tetragonal TiAg4Zn5 in No. 123
functional: r2SCAN meta-GGA
3d-projected electron count per Ti site in the occupied bands: 3.2
occupied Ti 3d band center relative to the Fermi level: -1.56 eV
4d-projected electron count per Ag site in the occupied bands: 9.9
occupied Ag 4d band center relative to the Fermi level: -5.35 eV
3d-projected electron count per Zn site in the occupied bands: 10
occupied Zn 3d band center relative to the Fermi level: -7.69 eV

triclinic C17H11N5O2 in No. 2
functional: r2SCAN+rVV10 shifted to the HSE06 gap
refractive index n (λ → ∞): 2.11
high-frequency relative permittivity: 4.44
refractive index n (λ = 589 nm): 2.56
static electronic birefringence: 1.083
Δn(589 nm): 1.985
direct absorption onset at α = 1 μm⁻¹: 2.30 eV

orthorhombic ordered Pd2Sn0.5Si0.5 in No. 62, Sn-119 Mossbauer data
functional: r2SCAN meta-GGA
Sn IS vs. CaSnO3 or SnO2: 1.68 mm/s
Mössbauer quadrupole splitting of tin: -1.03 mm/s
EFG tensor eigenvalue Vzz for Sn: 11.7 ×10²¹ V/m²
EFG asymmetry parameter η at the Sn site: 0.61

tetragonal ordered Hf1.5Zr0.5Ru in No. 123
functional: r2SCAN meta-GGA
remark: metallic, and in good metals electrons carry most of the heat
B/G: 1.82
longitudinal acoustic velocity: 4.59 km s⁻¹
transverse sound velocity: 2.59 km s⁻¹
Debye sound velocity vD: 2.88 km s⁻¹
θ_Debye: 323 K
κ_min: 0.77 W/(m·K)

monoclinic CaBiCuS3 in No. 11
functional: r2SCAN meta-GGA
elastic stiffness C46: 0.7 GPa

CuAu-ordered InGaSb2 in P-4m2
functional: r2SCAN+rVV10
E_f: -0.2 eV per atom

tetragonal PdPt6Sn in No. 123
functional: r2SCAN meta-GGA
remark: metallic, and in good metals electrons carry most of the heat
B/G: 4.72
longitudinal acoustic velocity: 4.05 km s⁻¹
transverse sound velocity: 1.65 km s⁻¹
Debye sound velocity vD: 1.86 km s⁻¹
θ_Debye: 221 K
κ_min: 0.65 W/(m·K)

monoclinic NaPu(PO4)2 in No. 12
functional: r2SCAN meta-GGA
hole effective mass along the b axis: 1.9 m0
hole effective mass at 22° from the c* axis: 2.9 m0
hole eff. mass (19° from [10−1]): 42 m0

trigonal In6GaSn2 in No. 164
functional: r2SCAN meta-GGA
DOS at EF with SOC: 0.56 per eV per atom

monoclinic AgBiGe2S6 in No. 15
functional: r2SCAN meta-GGA
electron band mass: 0.53 m0

monoclinic GaCrO3 in No. 15
functional: HSE06 hybrid DFT
calculated E_gap: 4.7 eV

monoclinic C17H16O4S2 in No. 15
functional: r2SCAN+rVV10
C–H nearest-neighbor distance: 1.08 angstrom
nearest-neighbour spacing d(C–C): 1.34 angstrom
O–S nearest-neighbor distance: 1.44 angstrom

rhombohedral YSiO in No. 166
functional: r2SCAN shifted to the HSE06 gap
ordinary index no at 589 nm (E ⊥ c): 3.80
RI at 589 nm (along c): 3.18

CsSbTeO6 in Imma
functional: r2SCAN meta-GGA
Sb quadrupolar coupling constant CQ (absolute value): 119 MHz
highest nuclear quadrupole resonance frequency of antimony: 34.9 MHz
EFG tensor eigenvalue Vzz for Te: 9.63 ×10²¹ V/m²
EFG asymmetry parameter η at the Te site: 0.65

Au10In3 in P63/m
functional: r2SCAN meta-GGA
bare conduction-electron plasma energy Ep: 7.08 eV
lowest of the three principal unscreened plasma energies: 6.10 eV
localized surface plasmon resonance quality factor −ε1/ε2 at 633 nm: 1.5
percentage of solar radiation absorbed by an opaque slab: 22 %
visible light transmittance of a 10 nm film: 34 %
spectral width of the indefinite-permittivity range: 0.00 eV

MgMnB2O5 in P-1
functional: HSE06 hybrid DFT
calculated Eg^dir: 5.11 eV